Within PBEsol, N substituting for C (next to 1 Si and 3 Ti) in TiSiC2 [R3m] (1 in 14) (remark: doubtful: the moment doesn't fit the electron count, so bands are partly filled on this k-mesh) is found to have a cell spin magnetic moment of 0.692 Bohr magnetons and a largest atomic spin magnetic moment of 0.066 Bohr magnetons.
A Cd atom occupying a Ga lattice site in a sheet of GaS (1 in 18) was studied in PW91, where its cell spin magnetic moment equals 1 Bohr magnetons and its largest atomic spin magnetic moment equals 0.230 Bohr magnetons.